DFT results

rev-vdW-DF2 run on the reaction SiH2I2* → SiHI2* + H* on Ni-terminated δ-Ni2Si(100) (axes b < a < c) precovered with 5.7 Cl per nm², 1.05 nm² cell finished: d_TS(Si-H), breaking bond = 1.80 angstrom, abs(ν_imag) at the TS, rigid slab = 227 cm-1, net QTAIM charge on the adsorbate in the transition state = 0.17 e, ZPVE correction to the forward barrier height = -0.05 eV
r2SCAN meta-GGA run on amorphous ternary oxide containing gallium and zinc in a mole ratio of 5 to 1, Ga atom (bonded to 4 O; 3.26 Å from the defect) at interstitial H (charge -1; as a hydroxyl; nearest metals Ga at 2.3 Å, Ga at 2.4 Å, Ga at 2.6 Å, Zn at 2.7 Å and Ga at 3.1 Å) (remark: not checked against measurements; a learned potential made the glass; metals trap two of the electrons; without the cell's charged background, about 0.2 eV higher per unit of positive charge; with the core hole its sign may differ) finished: Ga 1s binding energy shift in the initial-state approximation, relative to the Ga mean in the pristine film = 0.06 eV, ΔE_B(Ga 1s, initial state) with respect to the same site in the defect-free cell = -0.19 eV
DD-r²SCAN run on beta-gallium sesquioxide, Rh_Ga, 6-fold O-coordinated Ga site, mean distance 2.00 Å, total magnetic moment 1 μB for q = +1 and 0 μB for q = 0 (remark: such values missed their lab check) finished: reorganisation energy λ for q = +1, starting at the q = 0 equilibrium geometry = 0.79 eV, mean number of phonons emitted (Huang–Rhys factor) on relaxing in charge state +1 from the charge 0 geometry = 13, effective phonon energy at charge +1, +1/0 configuration coordinate = 53 meV, reorganisation energy λ for q = 0, starting at the q = +1 equilibrium geometry = 0.81 eV, mean number of phonons emitted (Huang–Rhys factor) on relaxing in charge state 0 from the charge +1 geometry = 13, effective phonon energy at charge 0, +1/0 configuration coordinate = 53 meV
r²SCAN+rVV10 run on clean Ru(0001), band of the rock of CH3 bonded to C (mixed with the C-C stretch of CH3 bonded to C; the 3rd highest in wavenumber of 5 such; 4 modes per cell) at the reacting site after the step SiH3(NiPr2) → SiH3* + NiPr2*, simulation cell of 1.0 nm² (remark: such values missed their lab check in r2SCAN+rVV10; the product may have lower forms) finished: intensity-weighted ⟨ν̃_harm⟩ = 905 cm-1, harmonic frequency with H replaced by D = 683 cm-1
optB88-vdW//rev-vdW-DF2 run on TaI₂(a) → TaI(a) + I(a) on Al-terminated Al₃Ta(110) predosed to a coverage of 9.3 C atoms/nm², A = 1.4 nm² (remark: the same calculation in rev-vdW-DF2 missed its lab check on clean surfaces' barriers; the surface itself rearranges; the layer rearranges into a lower form than its reference; a pose with a barely broken bond is lower; an adsorbed state may be short-lived; the layer has a lower arrangement that the search missed; counts from the reactant's rearranged layer; the top may be too high, as its layer is in a higher form than the reactant's; the search may have missed a lower arrangement of the layer; may include a further rebuilding of the surface) finished: E_TS − E_IS, with the adsorbed reactant as initial state = 0.50 eV
optB88-vdW//rev-vdW-DF2 run on N(CH₃)₂(ads) → CH₃NCH₂(ads) + H(ads) on θ-CuAl₂(001) (Al termination, O precoverage 13.7 nm⁻²), A = 1.46 nm² (remark: the same calculation in rev-vdW-DF2 missed its lab check on clean surfaces' barriers; the layer has a lower arrangement that the search missed; the barrier may be too high, as the path starts above the reactants' lowest state; the surface itself rearranges; counts from the reactant's rearranged layer; the top may be too high, as its layer is in a higher form than the reactant's; may include a further rebuilding of the surface) finished: coverage-induced shift of the transition-state energy from its clean-surface value, both relative to the gas phase = 0.17 eV
r²SCAN on r²SCAN+rVV10 geometries run on amorphous Al₂O₃ bearing 7.2 OH groups per square nanometer, C atom (bonded to H, O and 2 C; one of 4 alike) of intact adsorbed Ti(OiPr)4, θ = 0.45 nm⁻² (remark: one small patch, and a learned potential made the glass; the surface is metastable, as it has a lower form; a bond of the surface opens) finished: C Bader charge (ground state) = 0.52 e, final-state Bader charge of C, including the core-hole charge = -0.55 e, Bader electrons gained by the adsorbate upon core-hole creation (overestimates the charge transfer) = 0.10, difference between the highest and lowest initial-state C 1s shifts of like atoms = 0.61 eV
RPBE//rev-vdW-DF2 run on SiH₃* on Si-terminated C54-TiSi₂(111) precovered by I* at 6.6 nm⁻², A = 1.36 nm² (remark: the same calculation in rev-vdW-DF2 missed its lab check on clean surfaces; the surface itself rearranges) finished: ΔE_form (ref. SiH₄(g) and H₂(g)) = 0.86 eV, change in adsorption energy relative to the clean surface (positive = weaker binding) = 0.84 eV
r2SCAN meta-GGA run on amorphous Ga-Zn oxide (Ga:Zn = 1:5), H atom (of a hydroxyl; nearest O at 0.968 and 2.56 Å; its O has Zn at 2.01 Å (which has 4 O), Zn at 2.06 Å (4 O), Zn at 2.10 Å (4 O)) at interstitial H (charge +1; as a hydroxyl; nearest metals Zn at 2.6 Å, Zn at 2.6 Å, Zn at 2.7 Å, Zn at 3.1 Å and Ga at 3.4 Å) (remark: such values missed their lab check, which had only other elements; a learned potential made the glass; includes a lasting rearrangement of the glass) finished: quadrupolar coupling C_Q(²H) = 0.292 MHz, asymmetry parameter η of the electric field gradient tensor = 0.01
rev-vdW-DF2 run on surface step Al(CH₃)₃(ads) → Al(CH₃)₂(ads) + CH₃(ads) on Al/Rh-terminated RhAl(110) with a preadsorbed F coverage of 11.9 nm⁻², A = 1.01 nm² (remark: the layer has a lower arrangement that the search missed; the saddle has no imaginary mode on a rigid slab; the surface itself rearranges; counts from the reactant's rearranged layer; may include a further rebuilding of the surface) finished: d_TS(Al-C), breaking bond = 3.02 angstrom, net QTAIM charge on the adsorbate in the transition state = 1.08 e, ZPVE correction to the forward barrier height = -0.01 eV
HSE06 hybrid DFT run on Ge (germanium), Crᵢ, at the measured lattice, charge +1, spin 5/2, about Td symmetry, nucleus: Ge with 4 Ge at 2.45 Å, 4.71 Å from the atom with the most spin, mean of 12 alike (remark: the isotropic part lacks core polarization) finished: a_iso(⁷³Ge) = -1.38 MHz, uniaxial part (A∥ − A_iso)/2 of the Ge-73 hyperfine tensor = -0.05 MHz
HSE06 ΔSCF on r²SCAN geometries run on wurtzite GaN (P63mc), In on Ga's site next to interstitial F, charge -1, atom: N with 3 Ga at 1.87 to 1.99 Å, 1 In at 2.13 Å and 1 F at 2.33 Å, 2.1 Å from the defect (remark: such values missed their lab check) finished: N 1s BE shift vs. pristine crystal = -0.96 eV